Task: estimate the r2SCAN+rVV10 result for F-43m YNiSb(110) on Fm-3m NaI(110), fit 2.
Answer: work of separation 1.14 J/m², shortest distance across 2.78 Å and interface dipole 0.916 eV

Task: estimate the r2SCAN+rVV10 with HSE06 band edges result for a bilayer with SnO on top of ZrNCl.
Answer: electron barrier from the lower sheet into the upper 2.38 eV

Task: estimate the r2SCAN+rVV10 with HSE06 band edges result for P4/ncc Sr3SiO5(100) on Fd-3m C(100).
Answer: valence offset (film less substrate) 1.17 eV and conduction offset (film less substrate) 1.47 eV

Q: What does r2SCAN+rVV10 with HSE06 band edges give for Fm-3m Al(110) on Pm-3m Ca3SnO(110) (remark: this method failed a lab check: a barrier's change between two metals on one substrate)?
A: The electron barrier is 0.579 eV and the hole barrier is -0.338 eV.

In the lab, the interface of HfSiO4 with Ga2O3 shows a valence band offset of 0.02 eV (Ga2O3's edge is the higher, single crystal, HfSiO4 by ALD, XPS Kraut method) and a conduction band offset of 2.38 eV (HfSiO4's edge is the higher, single crystal, HfSiO4 by ALD, XPS Kraut method).
Q: What does r2SCAN+rVV10 with HSE06 band edges give for I41/amd HfSiO4(110) on C2/m Ga2O3(100)?
A: The valence offset (film less substrate) is -1.54 eV and the conduction offset (film less substrate) is 1.58 eV.

Task: estimate the DFT-r2SCAN result for zircon-type ScAsO4 (I41/amd).
Answer: bulk modulus 162 GPa

Task: estimate the r2SCAN+rVV10 result for P6/mmm NbAu2(10-10) on Cmcm Ta3N5(001) (remark: this method failed a lab check: work of separation).
Answer: work of separation 3.49 J/m²

Task: estimate the r2SCAN+rVV10 result for Pm-3m AuZn(100) on P63/mmc Ru(0001), fit 4.
Answer: work of separation 3.66 J/m², shortest distance across 2.58 Å and contact potential -0.713 eV

Q: What does r2SCAN+rVV10 with HSE06 band edges give for Pt(100)/MgSe2(100) (remark: this method failed a lab check: a barrier's change between two metals on one substrate)?
A: The electron barrier is 1.96 eV and the hole barrier is 0.704 eV.

Task: estimate the DFT-r2SCAN result for CaAgTl (P-6m2).
Answer: bulk modulus 46 GPa

Task: estimate the r2SCAN+rVV10 result for a film of ScAs(100) on HfSiO4(101).
Answer: shortest distance across 2.10 Å and interface dipole 0.997 eV

Q: What does HSE06 + spin-orbit coupling give for InxGa1−xAs (x = 0.9375)/InxAl1−xAs (x = 0.6875) grown on In0.75Al0.25As(001)?
A: The electron barrier from the first layer into the second is 0.415 eV, the hole barrier from the first layer into the second is 0.191 eV, the calculated first layer's gap is 0.333 eV and the calculated second layer's gap is 0.938 eV.